Simulation summary

compound; space group; system; lab value; functional; calculated energy band gap [eV]
cubic Sc₃S₄; I4̄3d, cubic; -; -; hybrid DFT (HSE06); 0.00
B2 TiRu; Pm3̄m, cubic; -1.5% uniaxial strain along [111], other dimensions held; unstrained TiRu (B2, Pm-3m): band gap 0 eV (a metal, no gap); PBEsol+DMFT; 0.00
monoclinic BaSeP₂O₈; C2/m, monoclinic; -4.5% biaxial strain in the (001) plane; -; DD-r²SCANH; 5.01
tetragonal Ba₂TiGeO₆; P4/mmm, tetragonal; on the lattice of Ba2ZrGeO6; -; DFT-PBEsol; 1.43
cubic BaSnF₆ (barium hexafluorostannate); Fm3̄m, cubic; -0.8% biaxial strain in the (111) plane; -; PBEsol+D3(BJ); 5.87
orthorhombic Hf₆MoCu; Pmmm, orthorhombic; -; -; HISS; 0.00
monoclinic Co₃Au₃Sn₂; Pm, monoclinic; +2% uniaxial strain along [010], other dimensions held; -; HSE12s; 0.00
dimorphite (tetraarsenic trisulfide); -; -; -; PBE0; 3.66